{"formula": "the gas-phase dissociation MnCl(CO)3 → MnCl(CO)2 + CO", "xc": "CCSD(T)//ωB97X-D3(BJ)", "remark": "not checked against measurements; some of this molecule's thresholds have a large triples correction", "dissociation energy at 0 K [eV]": 1.26}
{"formula": "amorphous InGaZnO₄ surface model (OH coverage = 6.9 nm⁻²)", "case": "gain peak (mostly the antisymmetric Si-H stretch of SiH2 bonded to two O) in the infrared difference spectrum (after less before, reacting groups only, field normal to the surface, 20 cm-1 line width) of the step O-SiH3* + H2O → O-SiH2(OH)* + H2 (earlier: SiH3(NiPr2) binds at O-H and loses NiPr2 as HNiPr2), lateral cell size 1.2 nm²", "xc": "r2SCAN+rVV10", "remark": "such values missed their lab check in r2SCAN+rVV10; one small patch, and a learned potential made the glass; the product may have lower forms", "ω_harm [cm⁻¹]": 2117}
{"formula": "NH₃-promoted aqueous hydrolysis of the Si–H bond in a Si(SiH₃)F₂-H cluster representing silicon", "case": "extra explicit waters: 3, etchant: 1 M, mechanism: associative", "xc": "ωB97M-V/SMD//B3LYP-D4", "remark": "this method missed its lab check", "activation free energy at 25 °C (largest rise from the reactants or any earlier minimum) [kJ mol⁻¹]": 62.4, "log10 of the reaction rate per bond in 1/s from the Eyring equation at 25 °C with 1 M etchant": 1.9, "log10 of the bimolecular Eyring rate constant per bond (L mol⁻¹ s⁻¹, 25 °C, dilute limit)": 5.7}
{"formula": "amorphous In-Ga-Zn-O (In:Ga:Zn = 4:1:1)", "case": "O atom (bonded to 4 In at 2.10 to 2.46 Å), pristine, quenched model 6", "xc": "LAK on r2SCAN geometries", "remark": "such values missed their lab check; a learned potential made the glass; the sign means little, as η is near 1", "oxygen-17 quadrupolar coupling C_Q [MHz]": -1.18}
{"formula": "zinc-blende ZnS", "case": "defect pair of aluminum replacing zinc and hydrogen at an interstitial site, global-minimum configuration found for each charge state", "xc": "r²SCAN", "remark": "the pair may not be bound; not checked against measurements", "(+2/0) level relative to the valence band maximum [eV]": 0.89, "pressure coefficient of the energy separation from the VBM up to the (+2/0) level [meV/GPa]": -54, "pressure coefficient of the depth of the (+2/0) charge transition level below the conduction band edge [meV/GPa]": 112}
{"formula": "Rh", "sg": "Fm3̄m", "case": "Sn randomly substituted for Rh, c = 12.0/100 per lattice site", "xc": "GGA-PBEsol", "d_min(Sn–Sn) [angstrom]": 2.81, "shortest Sn–Rh distance [angstrom]": 2.60, "d_min(Rh–Rh) [angstrom]": 2.59}
{"formula": "monoclinic ZrO2", "sg": "P21/c", "case": "Sc on Zr's site next to interstitial H, charge 0, atom: O with 3 Zr at 2.15 to 2.24 Å and 1 Sc at 2.16 Å, 2.2 Å from the defect", "xc": "PBEsol ΔSCF on r2SCAN geometries", "remark": "such values missed their lab check", "ΔE_B(O 1s) relative to the same site in the perfect lattice [eV]": -0.21, "O 1s binding energy minus its site-averaged value in the defect-free lattice [eV]": 0.01}
{"formula": "gaseous TeBr4", "case": "name: tellurium tetrabromide", "xc": "binary-encounter-Bethe (BEB) theory on G0W0 levels//ωB97X-D3(BJ)", "remark": "not checked against measurements", "total electron-impact ionization cross section at 70 eV [Å²]": 22.3, "total electron-impact ionization cross section at 100 eV [Å²]": 20.5, "total electron-impact ionization cross section at 200 eV [Å²]": 15.1, "total electron-impact ionization cross section at 500 eV [Å²]": 8.33, "total electron-impact ionization cross section at 1000 eV [Å²]": 4.92}
{"formula": "initially bare 4H-SiC(11-20), after adsorbing 7.5 HF per nm²", "case": "removal of one surface atom as CF4(g), 1.07 nm² cell", "xc": "HSE06//r2SCAN+rVV10", "remark": "not checked against measurements; an upper bound", "E_rem, lowest value among the sites found, any ligands sourced from the surface [eV]": 13.26}
{"formula": "amorphous oxide of Ga and Zn in the atomic ratio 2:1", "case": "Ga atom (bonded to 4 O at 1.83 to 1.85 Å), pristine, quenched model 8", "xc": "LAK on r2SCAN geometries", "remark": "such values missed their lab check; a learned potential made the glass", "NQCC C_Q for Ga-71 [MHz]": 10.4}
{"formula": "(101) surface of α-cristobalite SiO₂ with a single-silanol density of 4.9 nm⁻²", "case": "Zr atom (in C13H17O4Zr; bonded to O and 6 C, and to O of the surface) of the adsorbed product of the step O-Zr(MeCp)2(OMe)* + O3 → O-Zr(MeCp)(OMe)(MeCpO3)* (earlier: Zr(MeCp)2Me(OMe) binds at O-H and loses Me as CH4), 0.61 nm⁻² coverage", "xc": "PBEsol ΔSCF on r2SCAN+rVV10 geometries", "remark": "not checked against measurements; the product may have lower forms; less sure for a transition metal in a compound", "core-level Zr 3d5/2 binding-energy shift (relative to Zr bonded to O and 11 C in gaseous Zr(MeCp)2Me(OMe)) [eV]": 1.32}
{"formula": "surface-hydroxylated bixbyite-structured Y₂O₃(111) bearing 3.1 bridge-bonded OH per nm²", "case": "Mo atom (in ClMoO2; bonded to 2 O and Cl, and to 2 O of the surface) of reacted MoO2Cl2 (split into ClMoO2 (on O and Y) and Cl (on Y)), 0.52 nm⁻² coverage", "xc": "r2SCAN+rVV10", "remark": "other products may be lower", "min. Mo-O bond distance [angstrom]": 1.69, "longest Mo–O bond length [angstrom]": 1.75, "length of the Mo–Cl bond [angstrom]": 2.44, "minimum Mo–O bond distance to the substrate [angstrom]": 1.94, "longest Mo–O bond length to the surface [angstrom]": 2.04, "z − z(top heavy atom of the adsorbate-free surface) [angstrom]": 0.7}
{"formula": "OH-covered β-Ga₂O₃(010) (terminal hydroxyl density 5.8 nm⁻², bridging hydroxyl density 5.8 nm⁻²)", "case": "surface O atom (bonded to 2 Ga, and to Al of the adsorbate; 1.8 Å below the adsorbate-free surface's top heavy atom) beside the adsorbed product of the step O-H* + AlMe2(OiPr) → O-AlMe(OiPr)* + CH4, 0.73 nm⁻² coverage", "xc": "HSE06 ΔSCF on r2SCAN+rVV10 geometries", "remark": "its lab check passed, but had no case like this; the product may have lower forms", "O 1s binding energy (referenced to the vacuum level of the adsorbate-free surface, calibrated to one measured line) [eV]": 535.66, "O 1s core-level shift with respect to the substrate line [eV]": -0.09}
{"formula": "vertical stack of monolayer ZrSe₂ (top) and polar monolayer CuBiP₂Se₆ (bottom)", "case": "cells: √3×√3 on 1×1, rotation: 30°, strained to fit: polar layer, its dipole: toward ZrSe₂, its contact side: with Cu", "xc": "optB86b-vdW", "remark": "not checked against measurements; sensitive to the choice of valence shells", "binding energy per area between adjacent layers [meV Å⁻²]": 22.32, "interlayer gap Δz between the interfacial atomic planes [angstrom]": 3.060}
{"formula": "8-formula-unit SrTiO₃ perovskite supercell with 4 Nd substituted for Sr and 4 Al for Ti", "case": "single special quasi-random cell, stress-free bulk, Cc", "xc": "HSE06 on r2SCAN+rVV10 geometries", "remark": "not checked against measurements; 4f levels left out", "calculated energy gap [eV]": 4.03}
{"formula": "gas-phase abstraction Nb((CH3)3CN)(N(CH3)2)3 + OH → Nb(CH3C(CH2)(CH3)N)(N(CH3)2)3 + H2O", "xc": "PBE0-D3(BJ)//ωB97X-D3(BJ)", "remark": "the same calculation in ωB97M-V missed its lab check on activation energies", "enthalpy barrier at 298 K with respect to the free reactants on the doublet potential energy surface [kJ mol⁻¹]": -26.0}
{"formula": "wurtzite AlN alloyed with Zn and Si at 16.7% and 16.7% of the cation sites, respectively", "case": "(0001) film under +2% biaxial strain, one quasirandom Al₃₂Zn₈Si₈N₄₈ supercell, lowest of the unconstrained polarization-reversal paths found, 48 f.u. reversed", "xc": "r2SCAN+rVV10", "remark": "not checked against measurements", "energy barrier to polarisation reversal, ΔE_b [meV per formula unit]": 88.7}
{"formula": "one argon atom introduced into the amorphous WN structure", "case": "in one cell, at the most stable site, with nearby atoms N 2.53, N 2.57, W 2.65, N 2.73, N 2.75, W 2.82, N 2.90, W 3.25 Å away", "xc": "r²SCAN", "remark": "a learned potential made the glass", "net Bader charge of the argon atom [e]": -0.03, "approximate partial atomic volume of argon [Å^3]": 8.8, "greatest distance moved by a host atom (one of the tungsten atoms) [angstrom]": 1.17}
{"formula": "bcc W Σ3 (111)[11̄0] symmetric tilt GB with H at the boundary", "case": "at interstitial sites, 1.44 atoms nm⁻² of solute", "xc": "PBEsol + Landauer transport", "remark": "the same calculation in r2SCAN missed its lab check on pure metals' clean boundaries; may not be converged", "solute-induced increase in specific grain boundary resistance [fΩ m²]": 0.020, "resistance–area product (RA) [fΩ m²]": 1.44, "average probability of electron reflection [%]": 57.1, "conductance per area from the Landauer formula [×10¹⁵ S/m²]": 0.3979}
{"formula": "the aqueous cleavage of the Si-O bond of Si(CH3)2(OH)-OSi(OH)3 (a cluster model of a low-k organosilicate) by water (helped by NH3)", "case": "3 further explicit waters, etchant at 1 mol/L, associative path", "xc": "PBE0-D3(BJ)/SMD//B3LYP-D4", "remark": "this method missed its lab check; the change with temperature is unreliable", "log10 of the reaction rate per bond in 1/s from the Eyring equation at 80 °C with 1 M etchant": -2.1}
{"formula": "hexagonal GaN", "case": "defect pair of boron replacing gallium and manganese replacing gallium, charge -1, spin 5/2, about C1 symmetry, nucleus: Ga with 4 N at 1.91 to 1.96 Å, 3.17 Å from the atom with the most spin, mean of 2 alike", "xc": "HSE", "remark": "the isotropic part lacks core polarization", "isotropic hyperfine parameter a(⁶⁹Ga) [MHz]": 8.13, "dipolar hyperfine coupling T(⁶⁹Ga) (A∥ = A_iso + 2T) [MHz]": 0.62}
{"formula": "surface-fluorinated bixbyite In₂O₃(111) (F coverage: 3.4 atoms/nm²)", "case": "reaction In* + 3 F* + 2 H2O(g) → In vacancy + InF(OH)2(g) + 2 HF(g) at a top In atom (originally bonded to 3 O and 3 F), lateral cell area of 1.78 nm²", "xc": "HSE06-D3(BJ)//r2SCAN+rVV10", "remark": "r2SCAN+rVV10 missed its lab check on which materials etch", "overall reaction energy per atom removed [eV]": 6.63}
{"formula": "one Re atom on unsupported monolayer h-BN with a hole formed by removing one N and its three neighbours, its 6 rim atoms each bonded to one H", "xc": "rev-vdW-DF2 on r2SCAN+rVV10 geometries", "remark": "not checked against measurements; a trap on the path costs more to leave; assumes that the spin changes freely", "through-plane migration barrier across the sheet from the landing site [eV]": 1.19}
{"formula": "AlCl* dissociation to Al* + Cl* on O-precovered (8.9 nm⁻²) Al/Rh-terminated RhAl(110)", "case": "simulation cell of 1.01 nm² in the surface plane", "xc": "harmonic transition-state theory on RPBE//rev-vdW-DF2", "remark": "the surface itself rearranges; the saddle has no imaginary mode on a rigid slab; the layer rearranges into a higher form than its reference, and a lower one may exist; may include a further rebuilding of the surface", "log10(k_rev/s⁻¹) at 300 °C, per site at unit coverages": 2.4}